* chalcopyrite CuGaSe2 (space group I-42d): TASK calculated band gap 1.07 eV [experimental value: band gap = 1.68 eV (chalcopyrite, 300 K)]
* Pb2Lu2O7 (space group Fd-3m): r2SCAN net moment 0.00 μB per atom